Ca2IrO4 (I4/mmm), in the Sr2IrO4 lattice by LAK => DOS within ~0.2 eV of EF 0.549 states/eV per atom
Zn7Cu (Fmmm) by r2SCAN+rVV10 => DOS within ~0.2 eV of EF 0.279 states/eV per atom